Computed values

At the GGA-PBEsol level, orthorhombic CoKO₂ (Cmme) shows a longest distance from Co to its first shell of neighbours of 1.738 Å.